Compound; Symmetry; Case; Theory; Result
Fe3B; I-42m, No. 121; +3% biaxial strain in the (001) plane; PBEsol; "DOS near E_F (about ±0.4 eV) 0.863 states/eV per atom; degree of spin polarisation around E_F -0.17 %; largest atomic spin magnetic moment 1.977 μ_B; E(ε) − E(0) 23.21 meV atom⁻¹; ⟨σ_∥⟩ (tension positive) 12.78 GPa"
CdRhF6; P-31c; -; PBEsol; "DOS near E_F (about ±0.4 eV) 0.609 states/eV per atom; degree of spin polarisation around E_F -59.49 %; largest atomic spin magnetic moment 0.663 μ_B"
Sc5Sn3; P63/mcm, No. 193; -; TPSS; DOS near E_F (about ±0.4 eV) 0.766 states/eV per atom
FePd9Zn2; P4/mmm, No. 123; -; MS-B86bl; "DOS near E_F (about ±0.4 eV) 0.809 states/eV per atom; degree of spin polarisation around E_F -10.85 %; largest atomic spin magnetic moment 3.373 μ_B"
Sr6AlGaO2; P4/mmm, No. 123; P4/mmm order with 33% unlike pairs; PBEsol; "DOS near E_F (about ±0.4 eV) 0.705 states/eV per atom; energy difference ΔE with respect to the Fm-3m ordered configuration -0.350 meV atom⁻¹"
Mg2FeO4; Cmmm, No. 65; spins up-up-down; PBEsol; "DOS near E_F (about ±0.4 eV) 0.468 states/eV per atom; degree of spin polarisation around E_F -32.61 %; largest atomic spin magnetic moment 1.753 μ_B"
Y3Co7Au2; R-3m, No. 166; -; HSE06; "DOS near E_F (about ±0.4 eV) 0.369 states/eV per atom; degree of spin polarisation around E_F 8.01 %; largest atomic spin magnetic moment 2.018 μ_B"
Ti3CrCN; Amm2, No. 38; spins 120° spiral; r2SCAN; "DOS near E_F (about ±0.4 eV) 0.480 states/eV per atom; largest atomic spin magnetic moment 1.193 μ_B"